First-principles data

1. F/NH-terminated β-Si3N4(0001) (6.0 F/nm², 6.0 NH/nm²), ligand transfer F* + HBr → Br* + HF, which hands Br to a top Si atom (originally bonded to 3 N and 1 F), surface area of 1.50 nm² per cell: r²SCAN+rVV10 interatomic Br-Si distance in the activated complex (bond made by the reaction) 2.64 Å, interatomic H-F distance in the activated complex (bond made by the reaction) 1.03 Å, H-Br separation at the saddle point (bond broken in the reaction) 1.79 Å, F-Si separation at the saddle point (bond broken in the reaction) 2.16 Å, lower-bound estimate of the imaginary harmonic frequency at the transition state 194 cm-1